lanthanum(III) hypophosphite (La(H2PO2)3) (space group P-1, No. 2) by DFT (r2SCAN) -> u_rms(P) along a at 298 K 0.121 Å, b-axis RMS displacement of P at 298 K 0.125 Å, root mean square atomic displacement (P, ∥ c, 298 K) 0.125 Å, u_rms(O) along a at 298 K 0.137 Å, b-axis RMS displacement of O at 298 K 0.137 Å, root mean square atomic displacement (O, ∥ c, 298 K) 0.142 Å
B2CS (space group I-42d, No. 122), at 600 K by DFT (r2SCAN) -> 3rd-order/2nd-order force ratio in percent for thermal displacements with classical statistics 13, percentage of the inverse lifetime of heat-carrying phonons due to four-phonon collisions 5, percent of lattice heat conduction due to interband phonon tunneling 1
Cd3BeO4 (space group Pmn21, No. 31) by DFT (r2SCAN) -> calculated electronic band gap Eg in the nonpolar reference state 0.64 eV
In2AlAs3 (space group I-4m2, No. 119) by hybrid DFT (HSE06) -> ion-clamped dielectric constant 10.1, refractive index 3.17, birefringence Δn 0.010, sub-bandgap reflectance 0.271, electronic part of the polarisability (αel) 28.2 Å³ per formula unit
La2SiO5 (space group C2/c), electrons by HSE06 + spin-orbit coupling -> absolute Seebeck coefficient S(T = 300 K) at doping level N = 1e+18 cm⁻³ -448 μV/K, absolute Seebeck coefficient S(T = 300 K) at doping level N = 1e+19 cm⁻³ -255 μV/K, absolute Seebeck coefficient S(T = 300 K) at doping level N = 1e+20 cm⁻³ -95 μV/K, absolute Seebeck coefficient S(T = 300 K) at doping level N = 1e+21 cm⁻³ 5 μV/K
Zr2RuPdSb2 (space group I-42d, No. 122), CB electrons by HSE06 + spin-orbit coupling -> absolute Seebeck coefficient S(T = 900 K) at doping level N = 1e+18 cm⁻³ -626 μV/K, absolute Seebeck coefficient S(T = 900 K) at doping level N = 1e+19 cm⁻³ -465 μV/K, absolute Seebeck coefficient S(T = 900 K) at doping level N = 1e+20 cm⁻³ -272 μV/K, absolute Seebeck coefficient S(T = 900 K) at doping level N = 1e+21 cm⁻³ -108 μV/K
RbP4N7 (space group Pnma, No. 62) by DFT (r2SCAN) -> formation enthalpy -0.6 eV/atom
Cu2ZnSiTeS3 (space group Cm, No. 8) by r²SCAN + spin-orbit coupling (remark: The undoped crystal's own electrons and holes change the coefficient by 10 μV/K or more up to 10¹⁸ per cm³ at 900 K, and the second set's often at heavier doping and lower temperature too. Those values hang on the gap, and on giving electrons and holes the same relaxation time. r2SCAN usually makes a gap too narrow. HSE06 gives these bands a gap of 1.84 eV) -> relaxation-time-normalized electrical conductivity of the undoped crystal along its most conductive axis at 600 K 0.00015 ×10¹⁸ per Ω m s, relaxation-time-normalized electrical conductivity of the undoped crystal along its most conductive axis at 900 K 0.013 ×10¹⁸ per Ω m s, second-largest principal value of intrinsic σ/τ at 600 K 7.2e-05 ×10¹⁸ per Ω m s, second-largest principal value of intrinsic σ/τ at 900 K 0.0055 ×10¹⁸ per Ω m s, undoped σ/τ along the least conducting axis at 600 K 5.2e-05 ×10¹⁸ per Ω m s, undoped σ/τ along the least conducting axis at 900 K 0.0039 ×10¹⁸ per Ω m s
Rh(SO4)F (space group P-1) by DFT (r2SCAN) (remark: without LO-TO splitting) -> highest optical phonon frequency at Γ 1145 1/cm
indium digermanate (In2Ge2O7) (space group Fd-3m, No. 227) by DFT (r2SCAN) -> static dielectric constant κ 20
Cu3TaSe3S (space group R3m, No. 160), at 300 K by DFT (r2SCAN) -> phonon thermal conductivity 5.1 W/m-K, isotopically pure κph 5.2 W/m-K, lattice thermal conductivity at a grain size of 100 nm 2.6 W/m-K, phononic thermal diffusivity 2.9 mm²/s, CV 1.75 MJ/(m³ K), heat-capacity-weighted anharmonic phonon linewidth as a percentage of frequency 1.9
ordered Cd0.5Zn0.5S (space group Pmc21, No. 26) by DFT (r2SCAN) -> mean linear expansion coefficient α at 1300 K 7.4 10⁻⁶/K